Calculated properties

1. perovskite-structured LaAlO₃, single-domain R-3c phase at 0 K, (111) thin film with +2% in-plane biaxial strain, axes apc ≤ bpc ≤ cpc, strain held fixed: r²SCAN+rVV10 with PBEsol's Born charges and ε∞ (remark: not checked against measurements) permittivity between fields of ±1 MV/cm (normal to the film) 27.9, polarization induced by 1 MV/cm (normal to the film) 2.38 μC/cm², energy density stored at 1 MV/cm (normal to the film) 1.20 J/cm³